compound & space group & functional & magnetization M [μ_B/atom] \\
\hline
BeMnO2 & I-42d & r2SCAN+U & 0.00 \\